Within r²SCAN+rVV10, orthorhombic tantalum palladium selenide TaPd2Se4 (space group Pbam) is found to have a ΔH_f of -0.57 eV per atom.